DFT results

[DFT-HSE06] InP, In antisite on the P site, charge +2, spin 1, about C3v symmetry, nucleus: P with 4 In at 2.54 to 2.59 Å, 3.99 Å from the atom with the most spin, mean of 3 alike (remark: the ground state is unsure; the isotropic part lacks core polarization): ³¹P isotropic hyperfine interaction a_iso = 23.1 MHz, dipolar ³¹P hyperfine coupling T (A∥ = A_iso + 2T) = 8.36 MHz